Simulation summary

K3Nb2O6F (I4/mmm) by r2SCAN meta-GGA => shear modulus of elasticity 49 GPa, modulus of elasticity 125 GPa
FeO (iron oxide) (I4/mmm) by r2SCAN+U+rVV10 => formation enthalpy -1.43 eV/atom; vs expt.: FeO (Fm-3m): formation enthalpy = -272 kJ/mol
AlAs (aluminum arsenide) (Pbca) by r2SCAN+rVV10 => total magnetic moment per atom 0.00 μB/atom
ThCr2Si2-type NdCo2Si2(1 1 6) surface, NSP calculation by r2SCAN meta-GGA => E<sub>vac</sub> − E<sub>F</sub> 3.80 eV
RaSnO<sub>3</sub> (radium tin oxide) (P6<sub>3</sub>/mmc) by r2SCAN+rVV10 => bulk elastic modulus 119 GPa
AlHf3N2 (P63/mmc) by r2SCAN meta-GGA => bulk elastic modulus 193 GPa
MgSe (P63/mmc), Li on Mg's site by r2SCAN+rVV10, against HSE06's band edges => dopant acceptor level above the VBM 0.38 eV, deepest defect level measured from the nearest band edge 0.38 eV
KSc<sub>9</sub>Zr<sub>4</sub>O<sub>2</sub> (potassium scandium zirconium oxide) (P-6m2) by r2SCAN meta-GGA => shear modulus of elasticity 44 GPa, modulus of elasticity 109 GPa
YAl(BO<sub>3</sub>)<sub>2</sub> (R-3) by r2SCAN meta-GGA => mean atomic volume 9.7 Å³ per atom
Zn2V3O8 (P4332) by r2SCAN+U+rVV10 => site magnetic moment (max.) 0.82 μ_B, magnetization 0.25 T, FM stabilisation energy against the most favourable competing order 3 meV per magnetic atom
HfTa<sub>2</sub>Fe<sub>2</sub>CuInSb<sub>2</sub>(100) (Imm2), ISPIN = 1 by r2SCAN meta-GGA => E<sub>vac</sub> − E<sub>F</sub> 4.18 eV
VMoO<sub>5</sub> (vanadium molybdenum oxide) (P4/n) by HSE06 hybrid DFT => calculated E<sub>g</sub> (direct) 3.08 eV, calculated E<sub>g</sub>^SOC 3.06 eV; vs expt.: optical gap = 0.9 eV (direct allowed plot, lower of two edges, photoacoustic spectroscopy)
AgHfF<sub>7</sub> (silver hafnium fluoride) (P2<sub>1</sub>) by r2SCAN+rVV10 => mean atomic volume 12.9 Å³ per atom
LiIn4Al3As6Te2 (P-4) by HSE06 hybrid DFT => calculated E<sub>g</sub> (direct) 1.51 eV, calculated E<sub>g</sub>^SOC 1.34 eV
Li3NdAs2 (P-3m1) by G0W0 from r2SCAN, before the exciton (remark: 4f levels left out) => calculated E<sub>g</sub> (G0W0, no excitonic correction) 0.88 eV
Ta<sub>4</sub>Mo<sub>3</sub>Te<sub>14</sub> (tantalum molybdenum telluride) (P-62c) by r2SCAN+rVV10 => formation enthalpy -0.35 eV/atom
Cu<sub>2</sub>Th<sub>3</sub>S<sub>7</sub> (copper thorium sulfide) (P2<sub>1</sub>/c) by HSE06 hybrid DFT => calculated bandgap energy 2.21 eV
AgCuBeGeS<sub>4</sub> (I-4) by HSE06 hybrid DFT => calculated E<sub>g</sub> (direct) 2.63 eV
Zr3WRe5 (R-3m) by the RPA on formation and cohesion (on r2SCAN's orbitals) => RPA atomization energy per atom 7.60 eV/atom
Ti<sub>3</sub>ReO (titanium rhenium oxide) (Cmcm), (010) slab by r2SCAN meta-GGA => surface energy γ 1.80 J/m²
ZnIn<sub>6</sub>Al<sub>2</sub>SnN<sub>10</sub> (P1) by r2SCAN meta-GGA => bulk elastic modulus 154 GPa
BiCu23GaAs7S32 (P-42m) by r2SCANh => calculated bandgap energy 0.00 eV
ZnPdO<sub>2</sub> (zinc palladium oxide) (P4<sub>2</sub>/mmc) by HSE06 hybrid DFT => calculated E<sub>g</sub> (direct) 2.54 eV, calculated E<sub>g</sub>^SOC 2.03 eV, density ρ 6.92 g/cm^3, energy above the lowest-energy combination of other phases 41 meV atom⁻¹
YInAl<sub>2</sub>O<sub>6</sub> (yttrium indium aluminum oxide) (Pmc2<sub>1</sub>) by r2SCAN meta-GGA => mean atomic volume 10.0 Å³ per atom
Bi2S3 (C2/m) by r2SCAN+rVV10 => density ρ 6.69 g/cm^3, energy above the lowest-energy combination of other phases 68 meV atom⁻¹, cohesive energy 3.25 eV/atom; vs expt.: Bi2S3 (Pnma): density = 6.82 g/cm³, cohesive energy = 2.89 eV per atom (heats of formation)
Hg3O(AsO4) (P21/c) by G0W0 from r2SCAN (with r2SCAN's spin-orbit coupling added) => smallest direct bandgap in single-shot GW (G₀W₀) with spin–orbit effects 3.08 eV, calculated G0W0+SOC direct–fundamental gap difference 0.07 eV
La3CuSnSe3 (Cc) by r2SCAN meta-GGA => density ρ 6.65 g/cm^3, energy above the lowest-energy combination of other phases 95 meV atom⁻¹, cohesive energy 4.95 eV/atom
ZnW<sub>6</sub>O<sub>12</sub> (zinc tungsten oxide) (R-3) by r2SCAN meta-GGA => density ρ 9.92 g/cm^3, cohesive energy 6.32 eV/atom
Sr<sub>2</sub>BiSbO<sub>6</sub> (P2<sub>1</sub>/c) by r2SCAN meta-GGA => total magnetic moment per atom 0.00 μB/atom
Ga<sub>2</sub>Mo<sub>3</sub>O<sub>12</sub> (gallium molybdenum oxide) (R-3c) by r2SCAN+U => mean atomic volume 17.0 Å³ per atom
Hf<sub>5</sub>Ir<sub>2</sub>Cu<sub>3</sub>AlSn<sub>4</sub> (P1), neutral v<sub>Cu</sub> defect, Cu-rich growth conditions by r2SCAN meta-GGA => defect formation enthalpy ΔH<sub>f</sub> 2.02 eV
V<sub>3</sub>(BO<sub>3</sub>)<sub>2</sub> (Pnnm) by r2SCAN+U => calculated E<sub>g</sub> (direct) 2.74 eV